r²SCAN+rVV10 with HSE06 band edges predicts that a Bi dopant on a Sb site (Bi_Sb) in cubic ordered AlSb0.75As0.25 (P-43m, cubic) (an ordered alloy, with the pure elements as reservoirs) (remark: not checked against measurements) has a formation energy with the Fermi level at midgap of 0.60 eV and a stable charge state q at midgap EF of 0.00 e.
rev-vdW-DF2 with HSE06 band edges predicts that a La dopant on a Mg site (La_Mg) in orthorhombic ordered Mg0.5Zn0.5O (Pmc2_1, orthorhombic) (an ordered alloy, with the pure elements as reservoirs) (remark: not converged with the cell's size; not checked against measurements) has a formation energy with the Fermi level at midgap of -1.29 eV and a stable charge state q at midgap EF of 1 e.
rev-vdW-DF2 with HSE06 band edges predicts that a Sc dopant on an Al site (Sc_Al) in rhombohedral lanthanum aluminate (R-3c, rhombohedral) (with the pure elements as reservoirs) (remark: not checked against measurements) has a formation energy with the Fermi level at midgap of -0.35 eV and a stable charge state q at midgap EF of 0.00 e.
r²SCAN with HSE06 band edges gives a Bi dopant on a Nb site (Bi_Nb) in ferroelectric lithium niobate (with the pure elements as reservoirs) (remark: not checked against measurements) a formation energy with the Fermi level at midgap of 7.56 eV and a stable charge state q at midgap EF of 0.00 e.
HSE06 predicts that a Pd dopant on a Ti site (Pd_Ti) in tetragonal lead titanate (with the pure elements as reservoirs) (remark: a hybrid suits this metal reservoir poorly; not checked against measurements) has a formation energy with the Fermi level at midgap of 8.85 eV, a stable charge state q at midgap EF of -2 e, an E_f(q = 0, EF = E_VBM) of 9.92 eV, an E_f(q = -1, EF = E_VBM) of 10.81 eV, an E_f(q = -2, EF = E_VBM) of 11.96 eV and an E_f(q = -3, EF = E_VBM) of 14.03 eV.
r²SCAN with HSE06 band edges predicts that a C dopant on a Mg site (C_Mg) in cubic ordered Mg0.125Zn0.875Se (F-43m, cubic) (an ordered alloy, with the pure elements as reservoirs) (remark: not checked against measurements) has a formation energy with the Fermi level at midgap of 7.70 eV and a stable charge state q at midgap EF of 1 e.
r²SCAN+rVV10 with HSE06 band edges gives K in an interstitial position (K_i) in cristobalite-like germanium diselenide (I-42d, tetragonal) (with the pure elements as reservoirs) (remark: a lower state may be missing; not checked against measurements) a formation energy with the Fermi level at midgap of -0.93 eV and a stable charge state q at midgap EF of 1 e.
r²SCAN with HSE06 band edges predicts that a Ca dopant on a Mg site (Ca_Mg) in cubic ordered Mg0.25Zn0.75Se (P-43m, cubic) (an ordered alloy, with the pure elements as reservoirs) (remark: not checked against measurements) has a formation energy with the Fermi level at midgap of -0.52 eV and a stable charge state q at midgap EF of 0.00 e.
rev-vdW-DF2 with HSE06 band edges gives Sn on Zn's site in zinc-blende ZnS (F-43m) (with the pure elements as reservoirs) (remark: not checked against measurements) a formation energy with the Fermi level at midgap of 2.37 eV and a stable charge state q at midgap EF of 0.00 e.
HSE06 predicts that Sb on Al's site in InAlP2 (P-4m2) (with the pure elements as reservoirs) (remark: not checked against measurements) has a formation energy with the Fermi level at midgap of 3.18 eV, a stable charge state q at midgap EF of 1 e, an E_f(q = +2, EF = E_VBM) of 1.09 eV, an E_f(q = +1, EF = E_VBM) of 2.05 eV, an E_f(q = 0, EF = E_VBM) of 3.32 eV and an E_f(q = -1, EF = E_VBM) of 5.43 eV.
rev-vdW-DF2 with HSE06 band edges predicts that a S dopant on an As site (S_As) in tetragonal ordered AlSb0.5As0.5 (P-4m2, tetragonal) (an ordered alloy, with the pure elements as reservoirs) (remark: not checked against measurements) has a formation energy with the Fermi level at midgap of -0.47 eV and a stable charge state q at midgap EF of 1 e.
r²SCAN+rVV10 with HSE06 band edges gives a vanadium dopant on a Sb site in monoclinic BiSbTe3 (P2/m, monoclinic) (an ordered alloy, with the pure elements as reservoirs) (remark: an unsure finite-size correction; not checked against measurements) a formation energy with the Fermi level at midgap of -0.76 eV and a stable charge state q at midgap EF of -1 e.
r²SCAN+rVV10 with HSE06 band edges predicts that a Ga dopant on a Zn site (Ga_Zn) in tetragonal ordered Mg0.5Zn0.5Se (P-4m2, tetragonal) (an ordered alloy, with the pure elements as reservoirs) (remark: not checked against measurements) has a formation energy with the Fermi level at midgap of 0.30 eV and a stable charge state q at midgap EF of 1 e.
HSE06 gives a H dopant on an As site (H_As) in cubic ordered In0.25Al0.75As (P-43m, cubic) (an ordered alloy, with the pure elements as reservoirs) (remark: not checked against measurements) a formation energy with the Fermi level at midgap of 3.28 eV, a stable charge state q at midgap EF of 0.00 e, an E_f(q = +2, EF = E_VBM) of 1.84 eV, an E_f(q = 0, EF = E_VBM) of 3.28 eV, an E_f(q = -1, EF = E_VBM) of 4.83 eV and an E_f(q = -2, EF = E_VBM) of 6.59 eV.
HSE06 gives a Cu dopant on an Al site (Cu_Al) in zinc-blende aluminum phosphide (with the pure elements as reservoirs) (remark: not checked against measurements) a formation energy with the Fermi level at midgap of 2.94 eV, a stable charge state q at midgap EF of -1 e, an E_f(q = 0, EF = E_VBM) of 3.33 eV, an E_f(q = -1, EF = E_VBM) of 4.08 eV and an E_f(q = -2, EF = E_VBM) of 5.45 eV.
rev-vdW-DF2 with HSE06 band edges gives Sb on In's site in InAl3P4 (P-43m) (an ordered alloy, with the pure elements as reservoirs) (remark: not checked against measurements) a formation energy with the Fermi level at midgap of 1.96 eV and a stable charge state q at midgap EF of 1 e.
HSE06 predicts that an Ir-for-Bi substitution in rhombohedral Bi₂Te₃ (μ_i = μ_i(pure element) for every species) (remark: a hybrid suits this metal reservoir poorly; not checked against measurements) has a formation energy with the Fermi level at midgap of 0.36 eV, a stable charge state q at midgap EF of 0.00 e and an E_f(q = 0, EF = E_VBM) of 0.36 eV.
HSE06 gives Sn on As's site in luzonite Ga3AlAs4 (P-43m) (an ordered alloy, with the pure elements as reservoirs) (remark: not checked against measurements) a formation energy with the Fermi level at midgap of 1.97 eV, a stable charge state q at midgap EF of -1 e, an E_f(q = +1, EF = E_VBM) of 2.32 eV, an E_f(q = 0, EF = E_VBM) of 2.40 eV and an E_f(q = -1, EF = E_VBM) of 2.81 eV.
HSE06 predicts that Cu on Bi's site in Aurivillius-phase SrBi2Ta2O9 (Cmc21) (with the pure elements as reservoirs) (remark: not checked against measurements) has a formation energy with the Fermi level at midgap of 1.97 eV, a stable charge state q at midgap EF of -1 e, an E_f(q = +4, EF = E_VBM) of -0.71 eV, an E_f(q = +3, EF = E_VBM) of -0.22 eV, an E_f(q = 0, EF = E_VBM) of 2.73 eV and an E_f(q = -1, EF = E_VBM) of 3.85 eV.
HSE06 gives a Sr dopant on a B site (Sr_B) in cubic boron phosphide (with the pure elements as reservoirs) (remark: not converged with the cell's size; not checked against measurements) a formation energy with the Fermi level at midgap of 7.79 eV, a stable charge state q at midgap EF of 0.00 e, an E_f(q = +1, EF = E_VBM) of 7.32 eV, an E_f(q = 0, EF = E_VBM) of 7.79 eV and an E_f(q = -1, EF = E_VBM) of 8.85 eV.
r²SCAN+rVV10 with HSE06 band edges predicts that Er substituting for Ge in ordered GeSe₀.₇₅S₀.₂₅ (P1̄) (an ordered alloy, on the 2i site with 1 S + 2 Se neighbours at a mean 2.53 Å, with the pure elements as reservoirs) (remark: the guest's 4f shell is frozen; not checked against measurements) has a formation energy with the Fermi level at midgap of -3.65 eV and a stable charge state q at midgap EF of 1 e.
r²SCAN with HSE06 band edges gives interstitial W in Zn4SeS3 (P-43m) (an ordered alloy, with the pure elements as reservoirs) (remark: a lower state may be missing; not checked against measurements) a formation energy with the Fermi level at midgap of 5.41 eV and a stable charge state q at midgap EF of 2 e.
HSE06 gives a Ba dopant on a Ge site (Ba_Ge) in alpha-germanium selenide (with the pure elements as reservoirs) (remark: not checked against measurements) a formation energy with the Fermi level at midgap of -3.57 eV, a stable charge state q at midgap EF of 0.00 e and an E_f(q = 0, EF = E_VBM) of -3.57 eV.
r²SCAN+rVV10 with HSE06 band edges predicts that a H dopant on a S site (H_S) in stibnite antimony trisulfide (on the 4c site with 3 Sb neighbours at a mean 2.75 Å, with the pure elements as reservoirs) (remark: not checked against measurements) has a formation energy with the Fermi level at midgap of 1.28 eV and a stable charge state q at midgap EF of 1 e.